## amorphous SiO2 with 4.1 Si-CH3 per nm², etch step (*O)3Si(CH3) + HF(g) + H2O(g) → (*O)2SiF(CH3) + *OH + H2O(g) (HF breaking the Si-O back bond, with H2O as the proton's relay), at the Si that starts bonded to O at 1.61, O at 1.64, O at 1.66 and C at 1.84 Å, whose 1.66 Å bond breaks, 1.45 nm² cell
transition-state theory on HSE06-D3(BJ)//r2SCAN+rVV10 results
remark: r2SCAN+rVV10 missed its lab check on barriers; may include the release of crowding strain; one patch of a glass that a learned potential made; one site of one small amorphous model
log10(k/s⁻¹) for barrier crossing from the adsorbed state at 25 °C: -8.3
log10(k/s⁻¹) for barrier crossing from the adsorbed state at 250 °C: -0.4
log10(k/s⁻¹) for barrier crossing from the adsorbed state at 600 °C: 3.8

## otherwise bare Ge(001)-(2×1), reaction SiH2* → Si* + H2(g) (elimination from an adsorbed fragment; the group's H leaves with one of its own H atoms) bridging neighbouring atoms of two dimers in one row (Ge and Ge), 2.56 nm² slab cell
transition-state theory on RPBE//r2SCAN+rVV10 results
remark: not checked against measurements
log10(k/s⁻¹) at 300 °C: -1.7
log10(k/s⁻¹) at 400 °C: 0.6
log10(k/s⁻¹) at 500 °C: 2.3

## otherwise clean Si(001)-2×1, with one Ge atom in the nearest like top site that isn't bonded to the site, reaction H* + H* → H2(g) (recombinative desorption) at the two atoms of one dimer (Si-H and Si-H), 2.36 nm² cell
transition-state theory on rev-vdW-DF2//r2SCAN+rVV10 results
remark: r2SCAN+rVV10 missed its lab check on barriers
log10(k/s⁻¹) at 400 °C: -3.3
log10(k/s⁻¹) at 600 °C: 0.6
log10(k/s⁻¹) at 800 °C: 3.0
log10(k/s⁻¹) at 1000 °C: 4.7

## otherwise H-passivated Si(001)-2×1 surface, reaction SiHCl* → Si* + HCl(g) (elimination from an adsorbed fragment; the group's Cl leaves with one of its own H atoms) bridging the two atoms of one dimer (Si and Si), 2.36 nm² slab cell
transition-state theory on HSE06-D3(BJ)//r2SCAN+rVV10 with a CCSD(T) cluster correction results
remark: not checked against measurements
log10(k/s⁻¹) at 400 °C: -6.3
log10(k/s⁻¹) at 600 °C: -1.6
log10(k/s⁻¹) at 800 °C: 1.3
log10(k/s⁻¹) at 1000 °C: 3.3

## otherwise H-covered 4H-SiC(11-20), reaction SiH3* → SiH2* + H* (decomposition of an adsorbed fragment; the group's H moves to a surface C atom that is bonded to its site) at two bonded surface atoms (Si-SiH3 and bare C), 1.07 nm² cell
transition-state theory on ωB97M-V//r2SCAN+rVV10 with a CCSD(T) cluster correction results
remark: r2SCAN+rVV10 missed its lab check on barriers
log10(k/s⁻¹) at 1100 °C: 8.5
log10(k/s⁻¹) at 1350 °C: 9.2
log10(k/s⁻¹) at 1600 °C: 9.7

## TiN(111), with a full layer of NH in the places of the next N, reaction N-H* + TiCl4 → N-TiCl3* + HCl (first ligand exchange), 0.93 nm² slab cell
transition-state theory on RPBE//r2SCAN+rVV10 results
remark: r2SCAN+rVV10 missed its lab check on barriers; a higher saddle may lie on the way; a lower path may exist
log10(k/s⁻¹) from the adsorbed state at 400 °C: -1.3

## Pt(111) with 3.7×10¹⁴ cm⁻² Cl adsorbed on the terrace, etch step *PtCl + *Cl → PtCl2(g) (the Pt is an adatom, and takes Cl from the terrace), lateral cell area of 1.07 nm²
transition-state theory on r2SCAN+rVV10 results
remark: not checked against measurements; a higher saddle may lie on the way; its electronic state is in doubt; the products lie above the transition state; the saddle may be that of another motion
log10(k/s⁻¹) for barrier crossing at 25 °C: 10.2
log10(k/s⁻¹) for barrier crossing at 250 °C: 11.3
log10(k/s⁻¹) for barrier crossing at 600 °C: 11.8

## clean AlAs(110) surface, reaction Be (adatom) + Al (top layer) → Be (top layer) + Al (adatom) (an adatom's exchange into the top layer), 1.36 nm² slab cell
transition-state theory on HSE06-D3(BJ)//r2SCAN+rVV10 results
remark: not checked against measurements
log10(k/s⁻¹) at 400 °C: 8.7
log10(k/s⁻¹) at 550 °C: 9.5
log10(k/s⁻¹) at 700 °C: 10.0

## uncovered Ru(0001) surface, reaction NMe2* → NMe* + CH3* (ligand's decomposition on a metal; following HNMe2 → NMe2* + H), 1.01 nm² slab cell
transition-state theory on RPBE//r2SCAN+rVV10 results
remark: a lower path may exist
log10(k/s⁻¹) at 100 °C: -5.5
log10(k/s⁻¹) at 200 °C: -1.5
log10(k/s⁻¹) at 300 °C: 1.1
log10(k/s⁻¹) at 400 °C: 2.9

## hydroxylated (-111) surface of monoclinic ZrO2, bearing 4.5 bridging OH groups per square nanometre, reaction O-H* + SiH2(NEt2)2 → O-SiH2(NEt2)* + HNEt2 (first ligand exchange), 1.33 nm² slab cell
transition-state theory on rev-vdW-DF2//r2SCAN+rVV10 results
remark: r2SCAN+rVV10 missed its lab check on barriers; a higher saddle may lie on the way; the products lie above the transition state
log10(k/s⁻¹) from the adsorbed state at 100 °C: 9.7
log10(k/s⁻¹) from the adsorbed state at 200 °C: 10.3
log10(k/s⁻¹) from the adsorbed state at 300 °C: 10.8
log10(k/s⁻¹) from the adsorbed state at 400 °C: 11.1

## AlN(10-10) surface terminated by one NH2 per top-layer Al and one H per top-layer N, reaction N-AlMe2* + NH3 → N-AlMe(NH2)* + CH4 (co-reactant's ligand exchange; following N-H* + AlMe3 → N-AlMe2* + CH4; the grafted Al is bonded to one N and one NH2 of the surface), 0.93 nm² slab cell
transition-state theory on r2SCAN+rVV10 results
remark: this method missed its lab check on barriers; a higher saddle may lie on the way
log10(k/s⁻¹) from the adsorbed state at 300 °C: -0.2
log10(k/s⁻¹) from the adsorbed state at 400 °C: 1.7

## clean Si(001)-2×1, with one Ga atom just under the site, reaction SiH4(g) → SiH3* + H* (dissociative adsorption) at the two atoms of one dimer (bare Si and bare Si), 2.36 nm² cell
transition-state theory on HSE06-D3(BJ)//r2SCAN+rVV10 results
remark: r2SCAN+rVV10 missed its lab check on barriers
log10(k/s⁻¹) from the adsorbed state at 800 °C: 10.4
log10(k/s⁻¹) from the adsorbed state at 1000 °C: 10.7

## clean surface of amorphous HfO2, etch step *OH + *OH → *O + H2O(g) (H2O forming from OH and a neighbouring OH; once the site has reacted with 2 HCl), lateral cell area of 1.19 nm²
transition-state theory on HSE06-D3(BJ)//r2SCAN+rVV10 results
remark: not checked against measurements; one patch of a glass that a learned potential made; the initial surface may have a lower form; the products lie above the transition state
log10(k/s⁻¹) for barrier crossing at 25 °C: -7.0
log10(k/s⁻¹) for barrier crossing at 250 °C: 1.6
log10(k/s⁻¹) for barrier crossing at 600 °C: 6.2

## β-Si3N4(0001) with surface group densities of 6.0 nm⁻² for OH and 6.0 nm⁻² for NH, etch step (*N)2SiF2 + HF(g) + NH3(g) → (*N)SiF3 + *NH + NH3(g) (HF breaking the Si-N back bond, with NH3 as the proton's relay; once the site has reacted with 1 HF; the site also has a dative bond to *NH2), periodic slab with a lateral area of 1.50 nm²
transition-state theory on HSE06-D3(BJ)//r2SCAN+rVV10 results
remark: r2SCAN+rVV10 missed its lab check on barriers; a higher saddle may lie on the way; a lower adsorbed state, with the proton already passed, may exist; a lower path may exist; a proton is already shared or passed in the adsorbed state; the saddle covers only a later part of the step; the surface is metastable, as it has a lower form
log10(k/s⁻¹) for barrier crossing from the adsorbed state at 25 °C: -17.0
log10(k/s⁻¹) for barrier crossing from the adsorbed state at 250 °C: -4.3
log10(k/s⁻¹) for barrier crossing from the adsorbed state at 600 °C: 2.5

## clean Si0.75Ge0.25(001)-2×1, strained to the lattice of Si (−1.0%), reaction SiH4(g) → SiH3* + H* (dissociative adsorption; SiH3 goes to the Ge atom and H to the Si atom) at the two atoms of one dimer (bare Si and bare Ge), 2.36 nm² cell
transition-state theory on HSE06-D3(BJ)//r2SCAN+rVV10 results
remark: r2SCAN+rVV10 missed its lab check on barriers; one random arrangement of the alloy
log10(k/s⁻¹) from the adsorbed state at 800 °C: 10.2
log10(k/s⁻¹) from the adsorbed state at 1000 °C: 10.6

## Si(001)-2×1 with H background coverage around the reaction site and one As surface atom at the nearest like site not bonded to that site, reaction Cl* + H* → HCl(g) (recombinative desorption) at the two atoms of one dimer (Si-Cl and Si-H), As left uncapped by H, simulation cell 2.36 nm² in area
transition-state theory on r2SCAN+rVV10 results
remark: this method missed its lab check on barriers; the products lie above the transition state; the saddle may be that of another motion
log10(k/s⁻¹) at 400 °C: -6.3
log10(k/s⁻¹) at 600 °C: -1.4
log10(k/s⁻¹) at 800 °C: 1.6
log10(k/s⁻¹) at 1000 °C: 3.7